First-principles data

At the PBE0-D3(BJ) level, gaseous SiCl3(NHtBu) shows a dipole moment of 2.92 D, a HOMO energy of -7.56 eV, a calculated HOMO-LUMO gap of 7.13 eV, a zero-point energy of 379.9 kJ/mol, a standard entropy at 298 K of 458 J/(mol K) and a harmonic wavenumber of the strongest infrared band of 585 cm-1.
At the scalar-relativistic LDA level, an isolated pair of neutral Pd and Ba atoms (lowest electronic state found, relative to the separate atoms) (remark: not checked against measurements) shows an interaction energy (0.35 Å apart) of 9309.0 eV, an interaction energy (0.4 Å apart) of 6468.2 eV, an interaction energy (0.45 Å apart) of 4671.1 eV, an interaction energy (0.5 Å apart) of 3449.1 eV, an interaction energy (0.6 Å apart) of 1931.8 eV and an interaction energy (0.7 Å apart) of 1117.7 eV.